| Compound | Space group | Method | Net moment [μB/atom] |
|---|---|---|---|
| SnBe<sub>2</sub>GeP<sub>4</sub> | I-42m, No. 121 | r²SCAN | 0.0 |
| GaGe<sub>3</sub>Si<sub>4</sub> | Pmm2, No. 25 | r²SCAN | 0.0 |
| cesium zinc gold telluride (CsZnAuTe<sub>2</sub>) | Cmme, No. 67 | HSE06 | 0.0 |
| GeB2O5 | P1 | HSE06 | 0.0 |
| cesium cadmium cobalt oxide (Cs<sub>2</sub>CdCoO<sub>4</sub>) | I-4, No. 82 | r2SCAN+U | 0.0 |
| CsSb | Pnma | r2SCAN+rVV10 | 0.0 |
| GaNaSi<sub>7</sub>P<sub>2</sub> | P2<sub>1</sub>/m, No. 11 | HSE06 | 0.0 |
| strontium molybdenum oxide (SrMoO<sub>3</sub>) | Pm-3m, No. 221 | LDA | 0.0 |
| gallium arsenide (GaAs) | - | r²SCAN | 0.0 |
| copper aluminum telluride (CuAlTe<sub>2</sub>) | P-4m2, No. 115 | r²SCAN | 0.0 |
| LiZn2InTe4 | I-42m | HSE06 | 0.0 |
| Cs-Au compound CsAu<sub>2</sub> | Pmma, No. 51 | r2SCAN+rVV10 | 0.0 |
| calcium niobium oxide (CaNb<sub>2</sub>O<sub>4</sub>) | Pbcm, No. 57 | HSE06 | 0.0 |
| CsZn2AlTe4 | Ama2 | HSEsol | 0.0 |
| GeSeS | Pmmn, No. 59 | rev-vdW-DF2 | 0.0 |
| cobalt iron selenide (Co<sub>2</sub>Fe<sub>3</sub>Se<sub>13</sub>) | C2/c, No. 15 | r²SCAN | 0.1 |